First-principles data

Crystal & Symmetry & System & Functional & Result & lab value \\
\hline
TaNiB & Cmcm & - & r2SCAN meta-GGA & ρ 12.63 g/cm³; energy above the lowest-energy combination of other phases 31 meV atom⁻¹; cohesion energy 6.91 eV atom⁻¹; Fermi-level density of states 0.33 per eV per atom & - \\
diamond (carbon) & - & - & HSE06 hybrid DFT & calculated minimum direct band gap 6.99 eV & smallest direct gap 7.0 eV (diamond, approximate, optical spectrum threshold) \\
BaBeO2 & R-3c & - & r2SCAN meta-GGA & ρ 4.85 g/cm³; energy above the lowest-energy combination of other phases 14 meV atom⁻¹; cohesion energy 5.78 eV atom⁻¹ & - \\
Cd3Zn7Al4Se15 & P1 & - & r2SCAN meta-GGA & calculated VBM–CBM gap 2.27 eV & - \\
Ag12Cd5AlSn5MoTe12Se12 & C2 & - & r²SCAN+rVV10 & volume per atom 29.7 Å^3/atom & - \\
ZrGeSi & Fdd2 & (010) face & r2SCAN meta-GGA & surface energy 1.65 J/m² & - \\
lanthanum rhodate (LaRhO3) & Pnma & - & HSE06 hybrid DFT & calculated VBM–CBM gap 2.13 eV & band gap 1.35 eV \\
LiCaYMoO6 & Pc & (101) face & r2SCAN meta-GGA & surface energy 1.00 J/m² & - \\
Y4Mg3Si2 & P2/m & - & r2SCAN meta-GGA & ρ 3.58 g/cm³; energy above the lowest-energy combination of other phases 124 meV atom⁻¹; cohesion energy 3.82 eV atom⁻¹; Fermi-level density of states 0.58 per eV per atom & - \\
BiSc2SbO8 & Cm & - & r²SCAN+rVV10 & E_f -2.39 eV atom⁻¹ & - \\
lead metasilicate (PbSiO3) & C2/c & - & HSE06 hybrid DFT & calculated VBM–CBM gap 4.34 eV & - \\
CdNi12O6(OH)10F4 & C2/m & - & r²SCAN+U & calculated minimum direct band gap 2.46 eV & - \\